{"compound": "Sr₁₆Ti₆IrTaO₃₂", "space_group": "P1̄", "method": "r2SCANh", "magnetic moment per atom [Bohr magnetons per atom]": 0.0}
{"compound": "ReGaSi", "space_group": "Fdd2", "method": "r2SCAN meta-GGA", "magnetic moment per atom [Bohr magnetons per atom]": 0.0}
{"compound": "Be₂SeS", "space_group": "Pna2₁", "method": "HSE06 hybrid DFT", "magnetic moment per atom [Bohr magnetons per atom]": 0.0}
{"compound": "cubic inverse perovskite Sr₃GeO", "method": "r2SCAN+rVV10", "magnetic moment per atom [Bohr magnetons per atom]": 0.0}
{"compound": "NaZr₆C₃O₆", "space_group": "P3̄1m", "method": "r2SCAN meta-GGA", "magnetic moment per atom [Bohr magnetons per atom]": 0.0}
{"compound": "Si₆Se", "space_group": "I4̄m2", "method": "r2SCAN+rVV10", "magnetic moment per atom [Bohr magnetons per atom]": 0.0}
{"compound": "RbRu2O6", "space_group": "Fd-3m", "method": "r2SCAN meta-GGA", "magnetic moment per atom [Bohr magnetons per atom]": 0.0}
{"compound": "Hf5GaGe3", "space_group": "P63/mcm", "method": "r2SCAN meta-GGA", "magnetic moment per atom [Bohr magnetons per atom]": 0.0}
{"compound": "AgMgPO₄·H₂O", "space_group": "Pc", "method": "HSE06 hybrid DFT", "magnetic moment per atom [Bohr magnetons per atom]": 0.0}
{"compound": "Pb₂Zr₉N₈", "space_group": "P3̄m1", "method": "r2SCAN meta-GGA", "magnetic moment per atom [Bohr magnetons per atom]": 0.0}
{"compound": "HgZn3Si4As8", "space_group": "P2221", "method": "r2SCAN meta-GGA", "magnetic moment per atom [Bohr magnetons per atom]": 0.0}
{"compound": "Cs2Bi6O3S6Cl2", "space_group": "C2/m", "method": "r2SCAN meta-GGA", "magnetic moment per atom [Bohr magnetons per atom]": 0.0}
{"compound": "TiV₄Ge₃", "space_group": "I4/mcm", "method": "r2SCAN meta-GGA", "magnetic moment per atom [Bohr magnetons per atom]": 0.0}
{"compound": "Fe₆RuPd", "space_group": "P4mm", "method": "r2SCAN meta-GGA", "remark": "the magnetic order is undecided", "magnetic moment per atom [Bohr magnetons per atom]": 0.0}
{"compound": "MgCuGaSn₃As₆", "space_group": "P4̄2m", "method": "r2SCAN+rVV10", "magnetic moment per atom [Bohr magnetons per atom]": 0.0}
{"compound": "K₂Si₂O₅", "space_group": "I4/mcm", "method": "r2SCAN meta-GGA", "magnetic moment per atom [Bohr magnetons per atom]": 0.0}
{"compound": "NiSbAsO₆", "space_group": "P312", "method": "HSE06 hybrid DFT", "magnetic moment per atom [Bohr magnetons per atom]": 0.0}
{"compound": "ZnTa₃S₆", "space_group": "P6₃22", "method": "r2SCAN meta-GGA", "magnetic moment per atom [Bohr magnetons per atom]": 0.0}
{"compound": "TaMnCo₂", "space_group": "Fm3̄m", "method": "r2SCAN meta-GGA", "magnetic moment per atom [Bohr magnetons per atom]": 1.5}
{"compound": "BiCu₂AsS₄", "space_group": "Pmn2₁", "method": "r2SCAN+D4", "magnetic moment per atom [Bohr magnetons per atom]": 0.0}
{"compound": "CsPaO₃", "space_group": "Pm3̄m", "method": "DFT (PBEsol)", "magnetic moment per atom [Bohr magnetons per atom]": 0.0}
{"compound": "ZnNiMnO₄", "space_group": "Imma", "method": "r2SCAN+U", "magnetic moment per atom [Bohr magnetons per atom]": 0.1, "experiment": "ZnNiMnO4 (spinel, Fd-3m): saturation moment per atom 0.124 μB (4.2 K)"}
{"compound": "Te4S5", "space_group": "C2", "method": "r2SCAN+rVV10", "magnetic moment per atom [Bohr magnetons per atom]": 0.0}
{"compound": "cubic Yb₄As₃", "method": "r2SCAN meta-GGA", "remark": "the magnetic order is undecided", "magnetic moment per atom [Bohr magnetons per atom]": 0.0}